Calculated properties

Formula & Symmetry & System & Theory & Calculated band gap [eV] \\
\hline
NbCu$_3$ & Pm$\bar{3}$m & in the NbRu$_3$ lattice & r2SCAN meta-GGA & 0.00 \\
C$_5$OsSe$_5$ & C2/c & in the C$_5$FeSe$_5$ lattice & r2SCAN0 & 2.45 \\
SrZnSi$_2$O$_6$ & R$\bar{3}$ & in the SrZnC$_2$O$_6$ lattice & DFT-LDA & 4.06 \\
GaB$_2$As$_2$Sb & Imm2 & - & DFT (PBEsol) & 0.00 \\
CuAs2O6 & P-1 & - & LC-ωPBE & 9.51 \\
AlSe$_2$ & Pa$\bar{3}$ & - & HSE06+D3(BJ) & 0.00 \\
KFeF$_6$ & R$\bar{3}$ & - & HSE06 hybrid DFT & 3.44 \\
Ta$_3$Zr$_2$CN$_4$ & P3m1 & in the Ta$_3$Nb$_2$CN$_4$ lattice & rVV10 & 0.00 \\
Mg$_3$S$_2$Se & R3m & - & HSE12s & 3.88 \\
Sb$_2$Se$_2$Te & R3m & +1.2% [11$\bar{2}$0]/[0001] shear strain & r2SCAN+D3(BJ) & 0.52 \\
K$_2$NbBr$_4$I$_2$ & I4/mmm & - & SOGGA & 0.00 \\
Co$_2$PdGeSi$_2$ & P4/mmm & pressurized to 3 GPa & DFT (PBEsol) & 0.00 \\